Computed values

SiF₄ on 2×1-reconstructed Si₀.₅Ge₀.₅(100) with both atoms of each dimer capped by one Cl, molecularly adsorbed at 0.82 per nm²
functional: r2SCAN+rVV10
remark: one random arrangement of the alloy
closest nonbonded contact between adsorbate Si and surface Cl: 3.52 Å
largest adsorption-induced change in Si-F bond length: 0.002 Å

SiF2 adsorbed on Si(100)-(2×1), with one Cl on each dimer atom, coverage 0.85 per nm², intact
functional: r2SCAN+rVV10
remark: at best metastable, as a reacted form is lower in r2SCAN+rVV10
closest nonbonded contact between adsorbate Si and surface Cl: 3.30 Å
largest adsorption-induced change in Si-F bond length: 0.005 Å